Calculated properties

Calculations on the gas-phase dissociative ionization e⁻ + AsMe2(OSiMe3) → AsMe(OSiMe3) + CH3⁺ + 2 e⁻ with B2GP-PLYP-D3(BJ)//ωB97X-D3(BJ) (remark: not checked against measurements) yield a thermochemical threshold energy at 0 K of 12.43 eV.
Calculations on Fe on Ge's site in rutile GeO2 in P42/mnm (net spin 2 μB at charge 0 and 3 μB at charge -1, in a metastable form at charge -1) with DD-r²SCAN (remark: a lower electronic state was found; such values missed their lab check) yield a relaxation energy (charge 0, from the geometry of charge -1) of 1.10 eV, a Huang Rhys factor (charge 0, from the geometry of charge -1) of 16, an effective phonon energy (charge 0, along the 0/-1 configuration coordinate) of 65 meV, a relaxation energy (charge -1, from the geometry of charge 0) of 1.20 eV, a Huang Rhys factor (charge -1, from the geometry of charge 0) of 17 and an effective phonon energy (charge -1, along the 0/-1 configuration coordinate) of 67 meV.
With HSE06 at r²SCAN's lattice, we obtain for a N_O-Na_Mg pair in periclase (MgO) (Cs-symmetric defect, net charge +4) a mean distance from N to 3 O neighbours (for the defect's N) of 1.416 Å and a mean distance from Na to 3 O neighbours (for the defect's Na) of 2.104 Å.
Calculations on the decomposition of *CH3OH to *CH3 and *OH on CH2CHCH2-modified Mo(321) (CH2CHCH2 coverage 2.7 nm⁻²) (cell cross-section 1.11 nm^2) with optB88-vdW//rev-vdW-DF2 (remark: the same calculation in rev-vdW-DF2 missed its lab check on clean surfaces' barriers; a structure isn't fully relaxed) yield an activation barrier from the adsorbed reactant of 0.78 eV, a reverse activation barrier from the separately adsorbed products of 2.72 eV and an energy of the transition state less that on the clean surface, both relative to the gas of 0.33 eV.
Calculations on a surface O atom (bonded to 2 Zn, and to Hf of the adsorbate; accepting an H bond from O; 1.7 Å below the adsorbate-free surface's top heavy atom) beside the adsorbed product of the step O-H* + O-Hf(NMe2)3* → (O)2Hf(NMe2)2* + HNMe2 (earlier: Hf(NMe2)4 binds at O-H and loses NMe2 as HNMe2) on InGaZnO4 (amorphous, 6.9 surface OH per nm²) (at a coverage of 0.86/nm²) with PBEsol ΔSCF on r²SCAN+rVV10 geometries (remark: its lab check passed, but had no case like this; one small patch, and a learned potential made the glass; the surface is metastable, as it has a lower form; the product may have lower forms) yield a core-level O 1s binding energy (from the vacuum level of the adsorbate-free surface, calibrated to one measured line) of 534.52 eV and a core-level O 1s binding-energy shift (relative to the substrate's own line) of -0.13 eV.
With LAK on r²SCAN geometries, we obtain for an O atom (bonded to 4 In; 3.09 Å from the defect) at interstitial H (charge +1; as a hydroxyl; nearest metals In at 2.6 Å, In at 2.6 Å, In at 2.7 Å, Zn at 2.8 Å and Zn at 2.9 Å) in non-crystalline In-Zn oxide of metal composition In:Zn = 2:1 (remark: such values missed their lab check; a learned potential made the glass) a quadrupole coupling C_Q of ¹⁷O of 2.56 MHz.
With HSE06 hybrid DFT, we obtain for an O vacancy with added H near the interface of amorphous HfO2 on amorphous SiO2 (0.8 Å into the amorphous SiO2 from interface 1) (remark: one site in one model; a nearby site is lower; a lower state of another sort isn't counted; the passivant doesn't stay bonded at the defect; not checked against measurements) a binding energy (positive if bound) relative to a free H atom (Fermi level at the VBM of amorphous HfO2) of 4.90 eV.
With PW6B95-D3(BJ)//ωB97X-D3(BJ), we obtain for the product complex of the gas-phase ligand exchange Ir(Me-amd)(CO)2 + AlH3 → IrH(CO)2 + AlH2(Me-amd) (singlet; Me-amd: N,N'-dimethylacetamidinate) (remark: not checked against measurements) an enthalpy at 298 K relative to the separated reactants of -208.8 kJ/mol.
Calculations on a C_O-Ge_Si pair in alpha-quartz SiO2 in P3_221 (ground-state configuration in each charge state) with HSE06 hybrid DFT (remark: the supercell may bias an open shell's anisotropy; not checked against measurements) yield a slope of the formation energy with tensile biaxial strain in the (001) plane (charge 0) of -53 meV/%, a slope of the formation energy with tensile strain under uniaxial stress along [100] (charge 0, minimum over orientations) of -57 meV/% and a slope of the formation energy with tensile strain under uniaxial stress along [100] (charge 0, maximum over orientations) of -6 meV/%.
Calculations on an O atom (bonded to 2 Ga and 1 Zn; 2.61 Å from the defect) at an O vacancy holding one H (charge -1; as H on metal; the missing O was bonded to 2 In and 2 Zn; nearest metals In at 1.4 Å, In at 2.3 Å, Zn at 2.4 Å, Zn at 3.1 Å and Zn at 3.1 Å) in amorphous phase of In-Ga-Zn-O with 2:1:3 cation stoichiometry with HSE06 on r²SCAN geometries (remark: such values missed their lab check; a learned potential made the glass; it may ionize in a larger cell; metals trap two of the electrons, and in HSE06 such forms are almost never as stable as charge +1) yield a quadrupole coupling C_Q of ¹⁷O of 6.04 MHz.
With PBEsol on r²SCAN geometries, we obtain for Be substituting for Ta in amorphous Ta50C25N25 (sample mean, one value per site) (remark: not checked against measurements; a learned potential made the glass; only 1 site gave a value; sites were chosen for an easy hop of the host's atom) a binding energy to a neighbouring Ta vacancy (positive if they attract) of 0.08 eV and an activation energy of the vacancy hop relative to Ta's own (barrier difference less binding) of -1.43 eV.
With PBEsol on HSE06 geometries, we obtain for a P_Ge-P_Si pair in zinc-blende Si0.5Ge0.5 (an ordered alloy, charge +1, spin 1/2, about C3v symmetry, nucleus: Si with 1 P at 2.30 Å and 3 Ge at 2.40 to 2.42 Å, 4.03 Å from the atom with the most spin, mean of 3 alike) (remark: the isotropic part lacks core polarization) an isotropic ²⁹Si hyperfine coupling a of 3.49 MHz and an axial ²⁹Si hyperfine coupling b (A∥ = a + 2b) of -0.92 MHz.
Calculations on an extra Ag atom in amorphous In2O3 (charge +2, mean over cells) with r²SCAN+rVV10 on r²SCAN geometries (remark: not checked against measurements; a learned potential made the glass; charge or spin leaves the guest in some cells) yield a barrier to migrate 10 Å from its lowest site of 2.63 eV.
With HSE06 hybrid DFT, we obtain for a Si atom (bonded to 3 O at 1.59 to 1.62 Å and 1 N at 1.70 Å; bonded to the added O; 1.1 Å into the amorphous Si4O5N2 from the interface) at interstitial O (charge 0; 0.5 Å into the Si from the interface) in a stack of Si4O5N2 layer on the (001) surface of silicon (remark: one small model of the interface) an intrinsic-atomic-orbital (IAO) charge of Si (ground state) of 1.72 e.
With DD-r²SCAN, we obtain for an Al_Zr-Ta_Hf pair in ordered Hf0.5Zr0.5O2 in Pc (atomically ordered alloy, global-minimum geometry for each charge state q) (remark: the supercell may bias an open shell's anisotropy; not checked against measurements) a lowest principal value of the elastic dipole (positive if it expands the crystal) (charge -1, Fermi level at the valence band top) of -13.9 eV, a middle principal value of the elastic dipole (positive if it expands the crystal) (charge -1, Fermi level at the valence band top) of -7.2 eV and a highest principal value of the elastic dipole (positive if it expands the crystal) (charge -1, Fermi level at the valence band top) of -0.6 eV.
With r²SCAN on r²SCAN+rVV10 geometries, we obtain for a surface O atom (bonded to H and 2 La, and to Al of the adsorbate; donating an H bond to O; 0.2 Å above the adsorbate-free surface's top heavy atom) beside the adsorbed product of the step O-AlEt2* + H2O → O-AlEt(OH)* + C2H6 (earlier: AlEt3 monomer binds at O-H and loses Et as C2H6) on (0001)-oriented hexagonal La2O3 with a hydroxylated surface carrying 10.0 OH sites per nm² (at a coverage of 0.83/nm²) (remark: one of several forms of this termination; the surface is metastable, as it has a lower form; the product may have lower forms) a Bader charge of O (ground state) of -1.51 e.
Calculations on the aqueous cleavage of the Si-O bond of Si(OH)2-O in the ring Si(OH)2O(SiH2O) (a cluster model of strained SiO2) by HF2⁻ with NH4⁺ (microsolvated by 3 additional H2O, c(preassociated etchant) = 1 mol/L, associative path) with ωB97M-V/SMD//B3LYP-D4 (remark: this method missed its lab check) yield a Gibbs energy of the reactant complex relative to the separated reactants (25 °C) of 13.8 kJ/mol, a Gibbs energy of the first transition state relative to the separated reactants (Si-F forms and H transfer, 25 °C) of 23.0 kJ/mol, a Gibbs energy of the intermediate relative to the separated reactants (adduct, 25 °C) of -22.5 kJ/mol, a Gibbs energy of the second transition state relative to the separated reactants (Si-O breaks and H transfer, 25 °C) of -18.6 kJ/mol and a Gibbs energy of the product complex relative to the separated reactants (25 °C) of -96.4 kJ/mol.
With r²SCAN+rVV10//rev-vdW-DF2, we obtain for Al(CH3)2 adsorbed on Al-terminated RuAl(100) precovered with 2.5 Me-amd per nm² (1.61 nm² cell, Me-amd: N,N'-dimethylacetamidinate) (remark: the same calculation in rev-vdW-DF2 missed its lab check on clean surfaces; the clean surface's cell may differ in width) a change in adsorption energy from the clean surface (positive if weaker) of 0.05 eV.
Calculations on ZrCp(NMe2)3 adsorbed on fluorinated rutile SnO2(110), with 4.7 terminal F and 4.7 bridging F per nm² (coverage 0.78 per nm², reacted: its Zr on 2 F, rearranged, and in the adsorbate 5 Zr-C bonds opened and 1 C-N bond formed) with RPBE-D3//r²SCAN+rVV10 (remark: not checked against measurements; electrons probably enter the slab's conduction band, so it's sensitive to the cell and method; depends on the slab's thickness; other products may be lower) yield a reactive adsorption energy from the gas (negative if exothermic) of -3.59 eV.
With transition-state theory on r²SCAN+rVV10, we obtain for Hf_1 on clean AlN(10-10) (remark: this method missed its lab check on barriers; the adatom is metastable, as it's lower once it enters or rearranges the surface; assumes that the spin changes freely along the path) a rate per path of hopping in the second easiest direction (25 °C) of 2.1e-43 s⁻¹, a rate per path of hopping in the second easiest direction (100 °C) of 3.6e-32 s⁻¹, a rate per path of hopping in the second easiest direction (250 °C) of 2.4e-19 s⁻¹ and a rate per path of hopping in the second easiest direction (400 °C) of 3e-12 s⁻¹.
Calculations on Hf on Ga's site near the interface of amorphous Al2O3 on β-Ga2O3(-201) (2.3 Å into β-Ga2O3 from interface 1) with HSE06 hybrid DFT (remark: one site in one model; shallow levels aren't counted) yield a stable charge across the gap of β-Ga2O3 of 1 e.
Calculations on Si-H bond breaking by aqueous HF2⁻ etchant on silicon (SiH(SiH3)(OH)-H cluster model) (3 extra explicit H2O, [etchant] = 1 M, associative pathway) with r²SCAN-D4/SMD//B3LYP-D4 (remark: this method missed its lab check) yield a Gibbs energy of the reactant complex relative to the separated reactants (25 °C) of 13.3 kJ/mol, a Gibbs energy of the first transition state relative to the separated reactants (Si-F forms, 25 °C) of 48.1 kJ/mol, a Gibbs energy of the intermediate relative to the separated reactants (adduct, 25 °C) of 29.9 kJ/mol, a Gibbs energy of the second transition state relative to the separated reactants (Si-H breaks and H transfer, 25 °C) of 35.0 kJ/mol and a Gibbs energy of the product complex relative to the separated reactants (25 °C) of -83.6 kJ/mol.
Calculations on P on Si's site near the interface of SiO2 on Si0.75Ge0.25(001) strained to Si (4-coordinated site (all O) in amorphous SiO2, 1.1 Å away from interface 1) with HSE06 hybrid DFT (remark: one site in one model; one charge is only metastable; this method missed its lab check) yield a transition level above valence band of Si0.75Ge0.25 (+1/0) of 1.74 eV, a transition level below conduction band of Si0.75Ge0.25 (+1/0) of -0.83 eV, a transition level above valence band of amorphous SiO2 (+1/0) of 5.56 eV, a transition level below conduction band of amorphous SiO2 (+1/0) of 1.92 eV, a transition level above valence band of Si0.75Ge0.25 (+1/-1) of 0.92 eV and a transition level below conduction band of Si0.75Ge0.25 (+1/-1) of -0.01 eV.
With PBEsol ΔSCF on r²SCAN+rVV10 geometries, we obtain for a surface N atom (bonded to 5 Ta, and to W of the adsorbate; 0.6 Å below the adsorbate-free surface's top heavy atom) beside intact adsorbed WCl5 on structurally distorted (100)-oriented cubic TaN with a bare surface (at a coverage of 0.65/nm²) (remark: its lab check passed, but had no case like this; the thin slab distorts; the surface is metastable, as it has a lower form; the slab is probably too thin, so it may be 0.4 eV off) a core-level N 1s binding energy (from the Fermi level, calibrated to one measured line) of 398.24 eV and a core-level N 1s binding-energy shift (relative to the substrate's own line) of -0.40 eV.
Calculations on the reaction Si-H + CH3OH → Si-OCH3 + H2 of one molecule with one Si-H bond in a-Si:H (10% H, H12Si108 cell) (single Si–H bond (1.5 Å) chosen for a low TS energy, attacked Si with neighbours H at 1.50, Si at 2.35, Si at 2.45, Si at 2.49 Å, leaving H with 1 Si neighbours) with r²SCAN+rVV10 (remark: a learned potential made the glass; other bonds change too; some cells of the glass have a lower form; counted from a lower form of the glass) yield a zero-point correction to the transition-state energy (relative to the free gas and the empty glass) of -0.01 eV.
With PBEsol ΔSCF on r²SCAN+rVV10 geometries, we obtain for an O atom (in CO; bonded to C) of reacted Mo(CO)6 (split into C5MoO5 (on N and Si) and CO (on N and Si)) on bare β-Si3N4(0001) (coverage 0.67 per nm²) (remark: its lab check passed, but had no case like this; the surface is metastable, as it has a lower form; other products may be lower; less sure, as electrons probably drifted into a level that the hole pulls down) a core-level O 1s binding energy (from the vacuum level of the adsorbate-free surface, calibrated to one measured line) of 536.71 eV.
With RPBE, we obtain for a lone Zn adatom on TiN(111) with F filling all the sites that the next N layer would occupy (no reaction with the surface) (remark: the same calculation in r2SCAN+rVV10 missed its lab check; an idealized termination) a binding energy against the free atom (positive if bound) of 0.02 eV.
With r2SCAN meta-GGA, we obtain for an O atom (bonded to 2 In and 2 Zn; 3.40 Å from the defect) at interstitial H (charge -1; as a hydroxyl; nearest metals In at 2.2 Å, Zn at 2.3 Å, Zn at 2.3 Å, Zn at 2.5 Å and Zn at 2.8 Å) in non-crystalline In-Zn oxide of metal composition In:Zn = 1:1 (remark: not checked against measurements; a learned potential made the glass; it may ionize in a larger cell; metals trap two of the electrons, and in HSE06 such forms are almost never as stable as charge +1; without the cell's charged background, about 0.2 eV higher per unit of positive charge; with the core hole its sign may differ) an initial-state O 1s binding-energy shift (relative to its element's mean in the defect-free film) of 0.32 eV and an initial-state O 1s binding-energy shift (relative to the same atom without the defect) of -0.12 eV.
With PBEsol on r²SCAN+rVV10 geometries, we obtain for an M-phase (P21/c) HfO2 (-111) film with 6 layers of metal ions and vacuum on both sides (2 H2O adsorbed on each surface per 44 Å² cell) (remark: not checked against measurements; sensitive to the arrangement of H) a magnitude of the difference between its faces' vacuum levels of 0.00 eV.
Calculations on a C_O-Nb_Zr pair in monoclinic ZrO2 (charge 0, spin 1/2, on the O site with 4 Zr at a mean 2.21 Å, about C1 symmetry, nucleus: O with 3 Zr at 2.14 to 2.27 Å and 1 Nb at 2.33 Å, 2.63 Å from the atom with the most spin) with HSE06 hybrid DFT (remark: this charge is never the stable one) yield an isotropic ¹⁷O hyperfine coupling a of -15.7 MHz, an axial ¹⁷O hyperfine coupling b (A∥ = a + 2b) of -4.69 MHz, a quadrupole coupling eQVzz/h of ¹⁷O of -1.54 MHz, a field-gradient asymmetry η of 0.38, a net spin on the atom (in its Voronoi cell) of 0.030 electrons and a net s spin on the atom (in its PAW sphere) of 0.002 electrons.
With PBE0-D3(BJ)//ωB97X-D3(BJ), we obtain for the gas-phase ion-pair formation e⁻ + CoCp(chd) → Co(chd)⁺ + Cp⁻ + e⁻ (chd: 1,3-cyclohexadiene) (remark: not checked against measurements) a thermochemical threshold energy at 0 K of 8.08 eV.
With r2SCAN meta-GGA, we obtain for an O atom (bonded to 2 Ga and 1 Zn; 3.64 Å from the defect) at interstitial H (charge -1; as a hydroxyl; nearest metals Zn at 2.3 Å, Ga at 2.4 Å, Zn at 2.9 Å, Ga at 2.9 Å and Ga at 3.1 Å) in amorphous Ga-Zn oxide (Ga:Zn = 2:1) (remark: such values missed their lab check; a learned potential made the glass; metals trap two of the electrons; includes a lasting rearrangement of the glass) a quadrupole coupling C_Q of ¹⁷O of 5.44 MHz and a field-gradient asymmetry η of 0.39.